Within QSGW, ZrPtSn (F-43m) is found to have a QSGW direct band gap of 1.97 eV.

Within QSGW, orthorhombic HgO (Cmcm) is found to have a QSGW direct band gap of 3.85 eV.

rhombohedral C4CuK3 (R-3m) was studied in QSGW, where its QSGW direct band gap equals 6.37 eV.

Within QSGW, hexagonal BNa3O3 (P-62m) is found to have a QSGW direct band gap of 9.03 eV.

Within QSGW, vacancy-ordered double perovskite Cl6K2Pd is found to have a QSGW direct band gap of 4.25 eV.